Crystal	Symmetry	Functional	Magnetization M [μB per atom]
HfBeBi	No. 166	DFT (r2SCAN)	0.0